Task: estimate the DFT-HSE06 result for Rb<sub>2</sub>SeCl<sub>4</sub>Br<sub>2</sub> (I4/mmm) (same cell size and shape as Rb<sub>2</sub>SCl<sub>4</sub>Br<sub>2</sub>).
Answer: computed direct band gap 3.222 eV and direction-averaged hole mass m<sub>h</sub> (harmonic mean) 1.333 m0

Q: What does MACE-MPA-0 (machine-learned potential) give for Pd<sub>2</sub>USi<sub>2</sub> (I4/mmm) (under biaxial strain of +2.4% in the (001) plane)?
A: The E<sub>strain</sub> is 7.919 meV per atom and the ⟨σ<sub>∥</sub>⟩ (tension positive) is 2.960 GPa.

Task: estimate the DFT-HSE06 result for Ti2Ag (I4/mmm) (+0.75% uniaxial strain along [100]).
Answer: near-Fermi-level density of states (DOS, window half-width ≈ 0.2 eV) 0.361 states/eV per atom and average Fermi velocity 5.371 10⁵ m/s

Q: What does HSE03 give for PtTaSi (Pnma)?
A: The near-Fermi-level density of states (DOS, window half-width ≈ 0.4 eV) is 0.425 states/eV per atom.